First-principles data

r2SCAN predicts that La3Rh2PtSn3 [P-62m] has an average QTAIM atomic volume of La of 21.6 Å^3, an average QTAIM atomic volume of Rh of 24.6 Å^3, an average QTAIM atomic volume of Pt of 24.5 Å^3 and an average QTAIM atomic volume of Sn of 23.6 Å^3.
r2SCAN gives Ba3Lu2WO9 [P-3m1] an average QTAIM atomic volume of Ba of 23.0 Å^3, an average QTAIM atomic volume of Lu of 11.4 Å^3, an average QTAIM atomic volume of W of 8.5 Å^3 and an average QTAIM atomic volume of O of 13.9 Å^3.
r2SCAN gives MgRh2Ga [P4/mmm] an average QTAIM atomic volume of Mg of 4.8 Å^3, an average QTAIM atomic volume of Rh of 19.4 Å^3 and an average QTAIM atomic volume of Ga of 12.0 Å^3.
r2SCAN predicts that Hf2CuAl3 [Cm] has an average QTAIM atomic volume of Hf of 16.1 Å^3, an average QTAIM atomic volume of Cu of 20.4 Å^3 and an average QTAIM atomic volume of Al of 16.1 Å^3.
r2SCAN gives ZrTa5 [Cmmm] an average QTAIM atomic volume of Zr of 15.3 Å^3 and an average QTAIM atomic volume of Ta of 19.4 Å^3.
r2SCAN gives CaMg3Rh2 [P6/mmm] an average QTAIM atomic volume of Ca of 15.3 Å^3, an average QTAIM atomic volume of Mg of 7.8 Å^3 and an average QTAIM atomic volume of Rh of 40.2 Å^3.
r2SCAN gives MgRh5Zn6 [Immm] an average QTAIM atomic volume of Mg of 5.3 Å^3, an average QTAIM atomic volume of Rh of 17.5 Å^3 and an average QTAIM atomic volume of Zn of 11.8 Å^3.
r2SCAN gives Hf6RuAl2 [P-62m] an average QTAIM atomic volume of Hf of 18.1 Å^3, an average QTAIM atomic volume of Ru of 24.6 Å^3 and an average QTAIM atomic volume of Al of 22.9 Å^3.
r2SCAN gives CaAuGa [Pnma] an average QTAIM atomic volume of Ca of 13.8 Å^3, an average QTAIM atomic volume of Au of 30.2 Å^3 and an average QTAIM atomic volume of Ga of 19.6 Å^3.
r2SCAN predicts that marcasite-type OsP2 [Pnnm] has an average QTAIM atomic volume of Os of 15.5 Å^3 and an average QTAIM atomic volume of P of 14.4 Å^3.
r2SCAN predicts that Gd3BiRh4O14 [R-3m] has an average QTAIM atomic volume of Gd of 13.9 Å^3, an average QTAIM atomic volume of Bi of 15.6 Å^3, an average QTAIM atomic volume of Rh of 11.3 Å^3 and an average QTAIM atomic volume of O of 11.6 Å^3.
r2SCAN+rVV10 gives SbBrO2F6 [P2/c] an average QTAIM atomic volume of Sb of 8.2 Å^3, an average QTAIM atomic volume of Br of 13.7 Å^3, an average QTAIM atomic volume of O of 16.2 Å^3 and an average QTAIM atomic volume of F of 15.2 Å^3.
r2SCAN gives Ti4InBi [Cmmm] an average QTAIM atomic volume of Ti of 15.0 Å^3, an average QTAIM atomic volume of In of 25.1 Å^3 and an average QTAIM atomic volume of Bi of 28.6 Å^3.
r2SCAN predicts that Y4InAlO [Cmcm] has an average QTAIM atomic volume of Y of 18.2 Å^3, an average QTAIM atomic volume of In of 44.5 Å^3, an average QTAIM atomic volume of Al of 42.0 Å^3 and an average QTAIM atomic volume of O of 13.4 Å^3.
r2SCAN predicts that SnSiP3 [Pnma] has an average QTAIM atomic volume of Sn of 20.2 Å^3, an average QTAIM atomic volume of Si of 9.5 Å^3 and an average QTAIM atomic volume of P of 25.6 Å^3.
r2SCAN predicts that Y2PdPtSb2 [Pm] has an average QTAIM atomic volume of Y of 15.6 Å^3, an average QTAIM atomic volume of Pd of 23.3 Å^3, an average QTAIM atomic volume of Pt of 26.8 Å^3 and an average QTAIM atomic volume of Sb of 30.6 Å^3.
r2SCAN predicts that Sc6Ni5Cu [Cmmm] has an average QTAIM atomic volume of Sc of 10.9 Å^3, an average QTAIM atomic volume of Ni of 20.7 Å^3 and an average QTAIM atomic volume of Cu of 20.3 Å^3.
r2SCAN+U predicts that MnVP2O7 [C2] has an average QTAIM atomic volume of Mn of 10.8 Å^3, an average QTAIM atomic volume of V of 10.7 Å^3, an average QTAIM atomic volume of P of 2.7 Å^3 and an average QTAIM atomic volume of O of 14.0 Å^3.
r2SCAN predicts that V2O5 (vanadium(V) oxide) [C2/m] has an average QTAIM atomic volume of V of 6.9 Å^3 and an average QTAIM atomic volume of O of 14.7 Å^3.
r2SCAN+U gives BeMnSi2O6 [C2/c] an average QTAIM atomic volume of Be of 1.4 Å^3, an average QTAIM atomic volume of Mn of 10.7 Å^3, an average QTAIM atomic volume of Si of 2.8 Å^3 and an average QTAIM atomic volume of O of 15.1 Å^3.
r2SCAN gives ZrFe2GeC [Cmcm] an average QTAIM atomic volume of Zr of 13.2 Å^3, an average QTAIM atomic volume of Fe of 11.6 Å^3, an average QTAIM atomic volume of Ge of 16.8 Å^3 and an average QTAIM atomic volume of C of 12.6 Å^3.
r2SCAN+rVV10 predicts that YTe [P-6m2] has an average QTAIM atomic volume of Y of 19.4 Å^3 and an average QTAIM atomic volume of Te of 39.1 Å^3.
r2SCAN gives Cs2HfW3O12 [C2] an average QTAIM atomic volume of Cs of 37.1 Å^3, an average QTAIM atomic volume of Hf of 9.9 Å^3, an average QTAIM atomic volume of W of 8.9 Å^3 and an average QTAIM atomic volume of O of 14.7 Å^3.
r2SCAN gives CaTiAs [P4/nmm] an average QTAIM atomic volume of Ca of 14.5 Å^3, an average QTAIM atomic volume of Ti of 15.0 Å^3 and an average QTAIM atomic volume of As of 33.8 Å^3.
r2SCAN gives CaRhAl11 [C2/m] an average QTAIM atomic volume of Ca of 13.9 Å^3, an average QTAIM atomic volume of Rh of 32.2 Å^3 and an average QTAIM atomic volume of Al of 15.8 Å^3.
r2SCAN+rVV10 predicts that Bi2CuHfS5 [Cmc2_1] has an average QTAIM atomic volume of Bi of 23.5 Å^3, an average QTAIM atomic volume of Cu of 12.6 Å^3, an average QTAIM atomic volume of Hf of 12.3 Å^3 and an average QTAIM atomic volume of S of 24.3 Å^3.
r2SCAN+rVV10 predicts that C2H2AgN3 [P-1] has an average QTAIM atomic volume of Ag of 22.2 Å^3, an average QTAIM atomic volume of C of 8.1 Å^3, an average QTAIM atomic volume of N of 12.6 Å^3 and an average QTAIM atomic volume of H of 7.1 Å^3.
r2SCAN+rVV10 predicts that Rb2Bi2USe6 [C2/m] has an average QTAIM atomic volume of Rb of 29.5 Å^3, an average QTAIM atomic volume of Bi of 23.8 Å^3, an average QTAIM atomic volume of U of 21.1 Å^3 and an average QTAIM atomic volume of Se of 38.0 Å^3.
r2SCAN+U gives Ba3FeNb2O9 [C2/m] an average QTAIM atomic volume of Ba of 21.5 Å^3, an average QTAIM atomic volume of Fe of 9.3 Å^3, an average QTAIM atomic volume of Nb of 8.9 Å^3 and an average QTAIM atomic volume of O of 12.9 Å^3.
r2SCAN+rVV10 gives C12H12N2O4 [P-1] an average QTAIM atomic volume of C of 9.3 Å^3, an average QTAIM atomic volume of H of 4.8 Å^3, an average QTAIM atomic volume of O of 17.1 Å^3 and an average QTAIM atomic volume of N of 13.9 Å^3.
r2SCAN predicts that HgTi(AsO4)2 [C2/m] has an average QTAIM atomic volume of Hg of 22.1 Å^3, an average QTAIM atomic volume of Ti of 6.8 Å^3, an average QTAIM atomic volume of As of 7.8 Å^3 and an average QTAIM atomic volume of O of 15.3 Å^3.
r2SCAN gives Ca5Rh2 [C2/m] an average QTAIM atomic volume of Ca of 22.5 Å^3 and an average QTAIM atomic volume of Rh of 44.4 Å^3.